{"compound": "Pb2NiPdLa2", "space_group": "P-6m2, no. 187", "method": "PET-OMat-S (machine-learned potential)", "volume [Å³ per atom]": 25}
{"compound": "Sn2Si2CGe3", "space_group": "Cmm2", "method": "HSE06", "theoretical band gap [eV]": 0.0}
{"compound": "C10H7N3", "space_group": "P-1, no. 2", "system": "(010) plane strained biaxially by +2.4%, remaining dimensions unchanged", "method": "r2SCAN+D3(BJ)", "mean distance to the nearest neighbour [Å]": 1.149, "shortest distance from H to its first shell of neighbours [Å]": 1.013, "longest distance from H to its first shell of neighbours [Å]": 1.083}
{"compound": "Si4GeSn3", "space_group": "P3m1", "system": "+1.6% biaxial strain in the (0001) plane", "method": "N12", "volume [Å³ per atom]": 26}
{"compound": "Cu9Ca2Sr", "space_group": "R-3m, no. 166", "method": "MACE-MPA-0 (machine-learned potential)", "formation energy [eV per atom]": -0.1}
{"compound": "Cu3Ag5", "space_group": "P2/m, no. 10", "method": "r2SCAN", "density of states within about 0.2 eV of the Fermi level [states/eV per atom]": 0.298, "shear modulus (Hill average) [GPa]": 31.40, "Young's modulus (Hill average) [GPa]": 86.49, "Poisson's ratio (Hill average)": 0.377, "longitudinal speed of sound in a polycrystal [km/s]": 3.989, "transverse speed of sound in a polycrystal [km/s]": 1.771}
{"compound": "NbTiSi2As2", "space_group": "P4mm, no. 99", "method": "rev-vdW-DF2", "density of states within about 0.2 eV of the Fermi level [states/eV per atom]": 0.315}
{"compound": "GaMg2BaO4F", "space_group": "I4/mcm, no. 140", "method": "PBEsol", "hole mass (harmonic mean over directions) [m_e]": 2.265}
{"compound": "CsHfI3", "space_group": "P63/mmc", "method": "HSE06", "density of states within about 0.2 eV of the Fermi level [states/eV per atom]": 0.445}
{"compound": "CaCdC2O6", "space_group": "R-3", "method": "r2SCAN", "volume [Å³ per atom]": 12}
{"compound": "Sn3GaMg4Ba2", "space_group": "P-4m2, no. 115", "system": "[001] axis strained uniaxially by +0.5%", "method": "v2-sregTM", "density of states within about 0.2 eV of the Fermi level [states/eV per atom]": 0.379}
{"compound": "La4Ni6Au2SiGe7", "space_group": "I-42m", "method": "PBEsol", "bulk modulus [GPa]": 125}
{"compound": "NiGeO3", "space_group": "R32, no. 155", "method": "SevenNet-l3i5 (machine-learned potential)", "bulk modulus [GPa]": 185}
{"compound": "C6Br4O6Ru2", "space_group": "C2/m, no. 12", "system": "+2.4% [100]/[010] shear strain", "method": "rVV10", "remark": "doubtful", "hole mass (harmonic mean over directions) [m_e]": 5.444}
{"compound": "Ni8MoV", "space_group": "P4/m, no. 83", "method": "BLYP", "density of states within about 0.2 eV of the Fermi level [states/eV per atom]": 1.145}
{"compound": "LaFI2", "space_group": "P63/mmc, no. 194", "method": "HSE06+D3", "theoretical smallest direct gap [eV]": 3.758}